Computed values

[HSE06-D3(BJ)//r²SCAN+rVV10] methylated amorphous SiO2 with 2.8 × 10¹⁴ Si-CH3/cm² and 1.4 × 10¹⁴ OH/cm² (SiOCH model), inhibitor layer of trimethoxy(propyl)silane (bound by Si(nPr)(OMe)3 + H* → SiC5H13O2* + CH4O), 1.45 nm² cell (remark: r2SCAN+rVV10 missed its lab check on layers' densities and losses; another form might fill its gaps; one patch of a glass that a learned potential made; the slab may have a lower form; this layer may not form): reaction energy per added molecule (from 0 to 0.7 per nm²) = -0.88 eV, reaction energy per added molecule (from 0.7 to 1.4 per nm²) = 0.55 eV
[r²SCAN+rVV10] a-HfO2 slab with 6.7 surface OH per nm², inhibitor layer of isopropanol (bound by iPrOH + OH* → C3H7O* + H2O), 1.19 nm² cell (remark: this method missed its lab check on layers' densities and losses; one patch of a glass that a learned potential made): reaction energy per added molecule (from 0 to 0.8 per nm²) = -0.20 eV, reaction energy per added molecule (from 0.8 to 1.7 per nm²) = -0.22 eV, reaction energy per added molecule (from 1.7 to 2.5 per nm²) = -0.19 eV, reaction energy per added molecule (from 2.5 to 3.3 per nm²) = 0.09 eV, reaction energy per added molecule (from 3.3 to 4.2 per nm²) = -0.08 eV
[rev-vdW-DF2//r²SCAN+rVV10] clean C54-TiSi2(001) surface, inhibitor layer of pyridine (bound by pyridine → C5H4N* + H*), 1.57 nm² cell (remark: r2SCAN+rVV10 missed its lab check on layers' densities and losses; the slab has a lower form): reaction energy per added molecule (from 0 to 0.6 per nm²) = -1.39 eV, reaction energy per added molecule (from 0.6 to 1.3 per nm²) = -1.83 eV, reaction energy per added molecule (from 1.3 to 1.9 per nm²) = -1.47 eV, reaction energy per added molecule (from 1.9 to 2.6 per nm²) = -1.25 eV, reaction energy per added molecule (from 2.6 to 3.2 per nm²) = -1.34 eV, reaction energy per added molecule (from 3.2 to 3.8 per nm²) = -0.67 eV
[RPBE//r²SCAN+rVV10] clean ruthenium (0001) surface, inhibitor layer of pentanenitrile (bound by BuCN → C5H8N* + ½ H2), 1.57 nm² cell (remark: r2SCAN+rVV10 missed its lab check on layers' densities and losses): reaction energy per added molecule (from 0 to 0.6 per nm²) = 0.33 eV, reaction energy per added molecule (from 0.6 to 1.3 per nm²) = 0.49 eV, reaction energy per added molecule (from 1.3 to 1.9 per nm²) = 0.66 eV, reaction energy per added molecule (from 1.9 to 2.5 per nm²) = 1.35 eV, reaction energy per added molecule (from 2.5 to 3.2 per nm²) = 3.32 eV
[BEEF-vdW on rev-vdW-DF2 geometries] bare Cu(111) substrate, ordered monolayer of the thiol C12H26S (R-SH → RS* + ½ H2, R = dodecyl) (remark: not checked against measurements; without the metal adatoms that real thiolates bind; a small difference, which magnifies errors): reaction energy per added molecule (on going from 3.64 to 4.55 per nm², negative if favourable) = -2.0 eV, reaction energy per added molecule (on going from 4.55 to 5.21 per nm², negative if favourable) = 0.1 eV
[BEEF-vdW on rev-vdW-DF2 geometries] bare monoclinic ZrO2(-111), ordered monolayer of the alcohol C18H38O (R-OH → RO* + H*, R = octadecyl, H* on a surface anion) (remark: not checked against measurements; a small difference, which magnifies errors; at one density or more, protons moved, so the layer isn't quite the equation's product): reaction energy per added molecule (on going from 2.25 to 4.51 per nm², negative if favourable) = -1.2 eV
[optB88-vdW//r²SCAN+rVV10] Mo(110), with half a layer of O in threefold hollows (2×1), inhibitor layer of (dimethylamino)trimethylsilane (bound by SiMe3(NMe2) → SiC3H9* + C2H6N*), 1.82 nm² cell (remark: r2SCAN+rVV10 missed its lab check on layers' densities and losses; sensitive to the site): reaction energy per added molecule (from 0 to 0.6 per nm²) = -2.10 eV, reaction energy per added molecule (from 0.6 to 1.1 per nm²) = -2.09 eV, reaction energy per added molecule (from 1.1 to 1.7 per nm²) = -0.61 eV
[optB88-vdW on rev-vdW-DF2 geometries] WO3(001) (monoclinic, clean surface), ordered monolayer of the thiol C12H23F3S (R-SH → RS* + H*, R = 12,12,12-trifluorododecyl, H* on a surface anion) (remark: not checked against measurements; a small difference, which magnifies errors; at one density or more, protons moved, so the layer isn't quite the equation's product): reaction energy per added molecule (on going from 1.84 to 3.69 per nm², negative if favourable) = -2.4 eV
[ωB97M-V//r²SCAN+rVV10] amorphous Si3N4 with 4.3 NH2 and 4.3 NH per nm², inhibitor layer of hexafluoroacetylacetone (enol) (bound by Hhfac + NH2* → C5HO2F6* + NH3), 1.16 nm² cell (remark: r2SCAN+rVV10 missed its lab check on layers' densities and losses; one patch of a glass that a learned potential made; the slab has a lower form): reaction energy per added molecule (from 0 to 0.9 per nm²) = -0.82 eV, reaction energy per added molecule (from 0.9 to 1.7 per nm²) = -0.84 eV, reaction energy per added molecule (from 1.7 to 2.6 per nm²) = 0.01 eV
[r²SCAN+rVV10] amorphous TiO2 with 4.1 OH per nm², inhibitor layer of aniline (bound by aniline + OH* → C6H6N* + H2O), 1.46 nm² cell (remark: this method missed its lab check on layers' densities and losses; one patch of a glass that a learned potential made): reaction energy per added molecule (from 0 to 0.7 per nm²) = 0.05 eV, reaction energy per added molecule (from 0.7 to 1.4 per nm²) = 0.29 eV, reaction energy per added molecule (from 1.4 to 2 per nm²) = 0.37 eV
[optB88-vdW//r²SCAN+rVV10] clean tungsten (110) surface, inhibitor layer of pyridine (bound by pyridine → C5H4N* + ½ H2), 1.48 nm² cell (remark: r2SCAN+rVV10 missed its lab check on layers' densities and losses): reaction energy per added molecule (from 4 to 4.7 per nm²) = -1.38 eV, reaction energy per added molecule (from 4.7 to 5.4 per nm²) = 0.14 eV
[r²SCAN+rVV10] a-Al2O3 slab with 7.2 surface OH per nm², inhibitor layer of trimethylamine (bound by NMe3 → NMe3*), 1.11 nm² cell (remark: this method missed its lab check on layers' densities and losses; another form might fill its gaps; one patch of a glass that a learned potential made; the slab has a lower form; this layer may not form): reaction energy per added molecule (from 0 to 0.9 per nm²) = -1.41 eV, reaction energy per added molecule (from 0.9 to 1.8 per nm²) = 0.08 eV
[BEEF-vdW on rev-vdW-DF2 geometries] hydrogen-terminated silicon (100) 2×1 surface with one hydrogen atom on every dimer atom, ordered monolayer of the alkyne C12H5F17 (Si-H* + R-C≡CH → Si-CH=CHR*, R = 1H,1H,2H,2H-perfluorodecyl) (remark: not checked against measurements; a small difference, which magnifies errors): reaction energy per added molecule (on going from 2.26 to 3.38 per nm², negative if favourable) = -2.7 eV
[r²SCAN+rVV10 on rev-vdW-DF2 geometries] adsorbate-free Cu2O(111), ordered monolayer of the alcohol C8H18O (R-OH → RO* + H*, R = octyl, H* on a surface anion) (remark: not checked against measurements; a non-stoichiometric surface may be more stable; a small difference, which magnifies errors; at one density or more, not every molecule is bonded to the surface; at one density or more, protons moved, so the layer isn't quite the equation's product; at one density or more, includes a rearrangement of the surface): reaction energy per added molecule (on going from 3.23 to 4.84 per nm², negative if favourable) = -1.5 eV
[r²SCAN+rVV10 on rev-vdW-DF2 geometries] bare Ta(110), ordered monolayer of the carboxylic acid C19H38O2 (R-COOH → RCOO* + ½ H2, R = octadecyl) (remark: not checked against measurements; a small difference, which magnifies errors; at one density or more, a carboxylate has bent over, and binds through its carbon too): reaction energy per added molecule (on going from 3.72 to 4.35 per nm², negative if favourable) = -8.6 eV, reaction energy per added molecule (on going from 4.35 to 5.21 per nm², negative if favourable) = -2.7 eV